Simulation summary

According to DFT-r2SCAN, ZrBiS2 (C2/c, #15) has a Drude plasma energy ħΩ_p of 4.81 eV, a √⟨v_F²⟩ of 6.75 ×10⁵ m/s, a product of resistivity and mean free path of 15.6 ×10⁻¹⁶ Ω m², a smallest principal plasma frequency of 3.98 eV, a Drude plasma energy (maximum over directions) of 5.25 eV and a product of bulk resistivity and mean free path (ρ0λ) along the optimal axis of 13.3 ×10⁻¹⁶ Ω m².
According to DFT-r2SCAN, RhNiScSi2 (I-4m2, #119) has a ⟨q_Bader⟩(Sc) of 1.63 e, a ⟨q_Bader⟩(Ni) of -0.39 e, a ⟨q_Bader⟩(Rh) of -1.37 e and a ⟨q_Bader⟩(Si) of 0.06 e.
At the DFT-r2SCAN level, Ti5GaSb2 (I4/mcm) shows an unscreened intraband plasma energy of 2.51 eV, a minimum unscreened plasma energy over polarizations of 1.77 eV, a lowest plasmon frequency of 18.43 eV, a solar absorptance at zero transmittance of 47 %, a visible light transmission (VLT) through a 10 nm film of 32 % and a spectral width of the hyperbolic regime of 0.00 eV.
According to r2SCAN+rVV10, C12H14BiBr5N2 (P2_1/c, #14) has an E above hull of 163 meV per atom, a crystal binding energy relative to isolated atoms of 4.46 eV per atom, a volumetric mass density of 2.81 g/cm³ and an E_form (SOC) of -0.190 eV per atom.
According to DFT-r2SCAN, Pd3CaP (P4/nmm, #129) has an imaginary dielectric function ε2 (interband only) at 0.5 eV of 29, an imaginary dielectric function ε2 (interband only) at 0.75 eV of 26, an imaginary dielectric function ε2 (interband only) at 1 eV of 29, an imaginary dielectric function ε2 (interband only) at 1.25 eV of 23, an imaginary dielectric function ε2 (interband only) at 1.5 eV of 23 and an imaginary dielectric function ε2 (interband only) at 2 eV of 18.
According to DFT-r2SCAN, AuNb3Ta2 (P4/mmm, #123) has an unscreened intraband plasma energy of 5.13 eV, a minimum unscreened plasma energy over polarizations of 4.13 eV, a lowest plasmon frequency of 15.17 eV, a plasmonic FOM (−Re ε/Im ε) at 633 nm of 0.29, a solar absorptance at zero transmittance of 34 % and a visible light transmission (VLT) through a 10 nm film of 24 %.
At the DFT-r2SCAN level, Al3CoY3Si2 (P-62m, #189) shows an Y 4d partial density of states at the Fermi level per eV per Y atom of 0.39, a Co 3d partial density of states at the Fermi level per eV per Co atom of 0.49, an Al 3p partial density of states at the Fermi level per eV per Al atom of 0.13 and a Si 3p partial density of states at the Fermi level per eV per Si atom of 0.076.
According to DFT-r2SCAN, shandite-type Ni3Sn2S2 (R-3m) has a ⟨q_Bader⟩(Ni) of 0.08 e, a ⟨q_Bader⟩(Sn) of 0.65 e and a ⟨q_Bader⟩(S) of -0.78 e.